Calculated properties

formula, functional, remark, result
NiAl(110) on SrO-ended SrTiO3(001) (cubic perovskite structure), r²SCAN+rVV10 with HSE06 band edges, -, electron barrier 0.26 eV
"C₄₉-TiSi₂/Si(110) contact, with segregated Al", r²SCAN with HSE06 band edges, this method failed its lab check, electron barrier 0.55 eV; hole barrier 0.57 eV
"crystalline IrZn electrode on ZrO₂, with 7 interfacial O atoms per nm²", DFT-r2SCAN, a learned potential made the glass; this method failed its lab check, effective work function 5.330 eV
Cu(001)/TaSi₂(10−11) (C40 structure), r²SCAN+rVV10, -, work of separation 3.43 J/m²; work of adhesion (at most twice the metal's surface energy) 3.43 J/m²; contact angle 46 degrees; spacing 1.34 Å
bcc Ra(110)/tetragonal SrGa₄(101) interface, r²SCAN+rVV10, -, work of separation 1.76 J/m²; shortest distance across 3.26 Å; contact potential -2.15 eV
GaSe monolayer on a Cd(0001) electrode, r²SCAN+rVV10 with HSE06 band edges, "this method failed a lab check: a barrier's change between two contacts, against spectra", electron barrier 0.504 eV; hole barrier 2.484 eV
Cr(110)/NiSi(011) (MnP structure), r²SCAN+rVV10, -, spacing 1.89 Å
P63/mmc C(0001) on C2/c Ta2O5(100), r²SCAN+rVV10 with HSE06 band edges, this method failed a lab check: a barrier's change between two metals on one substrate, electron barrier 0.39 eV; hole barrier 4.30 eV